rhombohedral NaCaAl4 (R3m) by r2SCAN meta-GGA → ρ 2.27 g/cm^3, E_hull (compound itself excluded from the hull) 13 meV/atom, atomization energy per atom 3.09 eV atom⁻¹, Fermi-level density of states 0.44 per eV per atom
monoclinic LiSc5S8 (C2/m) by r2SCAN meta-GGA → ρ 2.87 g/cm^3, E_hull (compound itself excluded from the hull) 38 meV/atom, atomization energy per atom 5.35 eV atom⁻¹
rhombohedral Cs2BiCrS4 (R-3m) by r2SCAN+rVV10 → ρ 5.18 g/cm^3, atomization energy per atom 3.54 eV atom⁻¹
CoTcSb2O6 (R3) by r2SCAN meta-GGA → ρ 5.13 g/cm^3, atomization energy per atom 4.71 eV atom⁻¹
NbMnCo2 (Fm-3m) by r2SCAN meta-GGA → ρ 8.32 g/cm^3, atomization energy per atom 5.01 eV atom⁻¹, Fermi-level density of states 0.482 per eV per atom
SrCu2FeO4 (P42/mmc) by r2SCAN+U → ρ 5.93 g/cm^3, E_hull (compound itself excluded from the hull) 166 meV/atom, Fermi-level density of states 0.13 per eV per atom
tetragonal Tl5Te2Cl (I4/mcm) by r2SCAN+rVV10 → ρ 8.51 g/cm^3, E_hull (compound itself excluded from the hull) 6 meV/atom, atomization energy per atom 2.81 eV atom⁻¹
hexagonal Tl2W3Mo3Te6 (P-6) by r2SCAN meta-GGA → ρ 8.89 g/cm^3, E_hull (compound itself excluded from the hull) -7 meV/atom, atomization energy per atom 4.45 eV atom⁻¹
orthorhombic FeO(OH) (Fdd2) by r2SCAN+U → ρ 4.47 g/cm^3, E_hull (compound itself excluded from the hull) 19 meV/atom; vs expt.: FeO(OH) (goethite (α), Pnma): density = 4264 kg/m³, or 4.264 g/cm³
Nd2O2Se (P-3m1) by DFT (PBE) → ρ 6.70 g/cm^3, E_hull (compound itself excluded from the hull) -102 meV/atom
orthorhombic Pb2OIF (Cmme) by r2SCAN+rVV10 → ρ 8.20 g/cm^3, E_hull (compound itself excluded from the hull) -48 meV/atom, atomization energy per atom 3.88 eV atom⁻¹
ReCl4 (P2/c) by r2SCAN+rVV10 → ρ 4.47 g/cm^3, atomization energy per atom 3.53 eV atom⁻¹
Ca2Zr3O8 (Pm), no spin by r2SCAN meta-GGA → ρ 4.72 g/cm^3, atomization energy per atom 6.97 eV atom⁻¹
D03 Fe3Ge by r2SCAN meta-GGA → ρ 8.38 g/cm^3, E_hull (compound itself excluded from the hull) 65 meV/atom, atomization energy per atom 4.48 eV atom⁻¹, Fermi-level density of states 0.71 per eV per atom
tetragonal K2NaMoO3F3 (P4_2nm) by r2SCAN meta-GGA → ρ 3.40 g/cm^3, E_hull (compound itself excluded from the hull) 57 meV/atom, atomization energy per atom 4.56 eV atom⁻¹
RuVO5 (Cmcm) by r2SCAN+U → ρ 3.60 g/cm^3, E_hull (compound itself excluded from the hull) 13 meV/atom
tetragonal Li2MoSiO5 (P4/nmm), non-spin-polarized by r2SCAN meta-GGA → ρ 3.85 g/cm^3, atomization energy per atom 5.42 eV atom⁻¹
hexagonal HgF2 (P-62m) by DFT (PBE) → ρ 9.71 g/cm^3, E_hull (compound itself excluded from the hull) 61 meV/atom, atomization energy per atom 2.18 eV atom⁻¹; vs expt.: HgF2 (Fm-3m): cohesive energy = 2.25 eV per atom (heats of formation)
trigonal Cs2BaEuI6 (P3) by DFT (PBE) → ρ 3.57 g/cm^3, E_hull (compound itself excluded from the hull) 28 meV/atom, atomization energy per atom 2.96 eV atom⁻¹
orthorhombic SeOBr2 (P2_12_12_1) by r2SCAN+D4 → ρ 3.90 g/cm^3, E_hull (compound itself excluded from the hull) 35 meV/atom; vs expt.: SeOBr2 (monoclinic, P21): density = 3.5 g/cm³
Mn2Ni4Al2H (P4mm) by r2SCAN meta-GGA → ρ 6.77 g/cm^3, atomization energy per atom 4.21 eV atom⁻¹, Fermi-level density of states 0.244 per eV per atom
Hf2Ir5Cu (I4/mmm) by DFT (PBE) → ρ 18.56 g/cm^3, atomization energy per atom 7.29 eV atom⁻¹, Fermi-level density of states 0.88 per eV per atom
CoTiO3 (R-3) by r2SCAN+U → ρ 4.96 g/cm^3, E_hull (compound itself excluded from the hull) -5 meV/atom; vs expt.: density = 5 g/cm³
hexagonal Hf5Ge3B (P6_3/mcm) by r2SCAN+rVV10 → ρ 12.11 g/cm^3, E_hull (compound itself excluded from the hull) 10 meV/atom, atomization energy per atom 6.60 eV atom⁻¹, Fermi-level density of states 0.54 per eV per atom